## ordered ReS0.5Se0.5Te (space group P3m1)
PBE+D3(BJ) results
formation energy from the elements: 0.0 eV/atom

## W3TaGeSi7 (space group Cm)
PET-OMat-S (machine-learned potential) results
bulk elastic modulus: 200 GPa

## RbCdBr3 (space group Pm-3m)
PBE+D3(BJ) results
remark: without LO-TO splitting
highest phonon wavenumber at q = 0 (without LO–TO splitting): 162 cm⁻¹

## Ba3SnTi2O9 (space group Cmmm)
PBEsol results
remark: doubtful
hole effective mass (harmonic mean over directions): 1.168 mₑ